| formula | symmetry | functional | remark | result | experimental value |
|---|---|---|---|---|---|
| HfBeB | Pmmm | r2SCAN meta-GGA | - | crystal density 9.73 g/cc; cohesive energy of the solid 6.07 eV atom⁻¹; DOS(E<sub>F</sub>) 0.371 per eV per atom | - |
| LuCuTe2 | P2/m | HSE06 hybrid DFT | - | calculated lowest direct bandgap 1.16 eV | - |
| rhombohedral Bi2Se3 | R-3m | DFT (PBEsol) | - | magnetic moment 0.00 μB/atom | - |
| Ba2CaWO6 | I4/m | G0W0@r2SCAN (with r2SCAN's spin-orbit coupling added) | - | calculated lowest direct G₀W₀ quasiparticle gap including SOC 4.80 eV; calculated direct QP gap minus fundamental QP gap (G_0W_0, SOC included) 0.02 eV | - |
| macedonite (PTO) | - | DFT (PBEsol) | - | crystal density 7.92 g/cc | density 7.9 g/cm³ (single crystal) |
| NaSbF<sub>6</sub> (sodium hexafluoroantimonate) | P312 | DFT (PBEsol) | - | maximum thickness-shear electromechanical coupling coefficient k² 3.3 %; largest transverse piezoelectric stress coefficient e<sub>31</sub>,f of a film clamped in plane 0.16 C/m2; largest ratio of the squared effective piezoelectric coefficient e<sub>31</sub>,f to the absolute permittivity 0.8 GPa | - |
| Ti<sub>2</sub>Te<sub>3</sub> | R3m | r2SCAN+D4 | the magnetic order is undecided | magnetic moment 0.40 μB/atom | - |
| ZnInAlS3 | R3m | r2SCAN meta-GGA | - | magnetic moment 0.00 μB/atom | - |